[r²SCAN+rVV10 with HSE06 band edges] alpha-GeTe, Ar at an interstitial site, growth conditions chosen to minimise the dopant's formation energy, Ar chemical potential 0 eV referenced to the element (remark: a lower state may be missing; the guest may have taken a host atom's site; not checked against measurements): defect formation energy at the valence band maximum (q = 0) = 2.78 eV, defect formation energy at the valence band maximum (q = -2) = 3.68 eV, defect formation energy at mid-gap = 2.78 eV
[r²SCAN+rVV10 with HSE06 band edges] zinc-blende InSb (No. 216), F-for-Sb substitution, growth conditions chosen to minimise the dopant's formation energy, chemical potentials of -3.79 eV (F) and -0.41 eV (Sb) referenced to the elements (remark: an unsure finite-size correction; not checked against measurements): defect formation energy at the valence band maximum (q = +2) = 1.59 eV, defect formation energy at the valence band maximum (q = 0) = 1.80 eV, defect formation energy at the valence band maximum (q = -2) = 2.93 eV, defect formation energy at mid-gap = 1.80 eV